Simulation summary

MACE-MPA-0 (machine-learned potential) gives Pb2CPNIBr (space group Pm) a lowest zone-center optical phonon frequency (negative if imaginary) of 17.59 1/cm.
PET-MAD-S 1.6 (machine-learned potential) gives Y3Sc3P2As3Sb (space group Cm) a V/N of 22.9 Å³ per atom.
hybrid DFT (HSE06) gives NaBaVF6 (space group P312) (+0.5% biaxial strain in the (0001) plane) a strain component in the direction normal to (0001) of -0.610 %.
DD-RSH-CAM predicts that PbCd2SSe2 (space group Cm) has a calculated band gap E_g of 2.68 eV.
DFT (PBEsol) gives Rh2NiAg3 (space group C2/m) a calculated band gap E_g of 0.00 eV.
r²SCAN+rVV10 predicts that WP4 (space group C2/c) has a density of states N(E) averaged over approximately E_F ± 0.2 eV of 0.087 states/eV per atom.
PET-OMat-S (machine-learned potential) predicts that Y2Mn2Ga2C (space group C2/m) has a V/N of 16.8 Å³ per atom.
DFT (r2SCAN) gives B5P2Bi2Sb (space group R3m) (-3.6% biaxial strain in the (11-20) plane, other dimensions held) a mean nearest-neighbour distance of 2.038 Å, a shortest bond length from Bi to its first coordination sphere of 2.210 Å and a longest Bi bond length in the first coordination shell of 2.306 Å.